Crystal	Space group	Theory	ρλ product along the least favorable axis [×10⁻¹⁶ Ω m²]
Mg3AgZn	Pmmn	r2SCAN	13.9